## GdOs2B2 [Fddd]
PBE+U results
calculated k-mesh bandgap (can be wider than the actual bandgap, values under 0.1 eV given as 0): 0.00 eV

## GdIr9Ge2 [I4_1/amd, no. 141]
PBE+U results
calculated k-mesh bandgap (can be wider than the actual bandgap, values under 0.1 eV given as 0): 0.00 eV

## YNiFeO4 [P-1, no. 2]
r2SCAN meta-GGA results
calculated k-mesh bandgap (can be wider than the actual bandgap, values under 0.1 eV given as 0): 1.54 eV

## BaSr2Mn2O7 [I4/mmm, no. 139]
r2SCAN meta-GGA results
calculated k-mesh bandgap (can be wider than the actual bandgap, values under 0.1 eV given as 0): 0.00 eV

## RbGdCdSe3 [Cmcm, no. 63]
PBE+U results
calculated k-mesh bandgap (can be wider than the actual bandgap, values under 0.1 eV given as 0): 1.95 eV

## Li3InMn2O6 [C2/m, no. 12]
PBE+U results
calculated k-mesh bandgap (can be wider than the actual bandgap, values under 0.1 eV given as 0): 1.66 eV

## NbNiB2 [Pnma]
GGA-PBE results
calculated k-mesh bandgap (can be wider than the actual bandgap, values under 0.1 eV given as 0): 0.00 eV

## KNiAsO4 [R-3, no. 148]
r2SCAN meta-GGA results
calculated k-mesh bandgap (can be wider than the actual bandgap, values under 0.1 eV given as 0): 2.84 eV

## Ca4ZrMn3O12 [Amm2, no. 38]
r2SCAN meta-GGA results
calculated k-mesh bandgap (can be wider than the actual bandgap, values under 0.1 eV given as 0): 0.00 eV

## Ag2Ni3VO8 [Cc, no. 9]
PBE+U results
calculated k-mesh bandgap (can be wider than the actual bandgap, values under 0.1 eV given as 0): 0.00 eV

## GdIr2B2 [Fddd, no. 70]
PBE+U results
calculated k-mesh bandgap (can be wider than the actual bandgap, values under 0.1 eV given as 0): 0.00 eV

## Cu4VMn3O8 [C2/m, no. 12]
r2SCAN meta-GGA results
calculated k-mesh bandgap (can be wider than the actual bandgap, values under 0.1 eV given as 0): 0.00 eV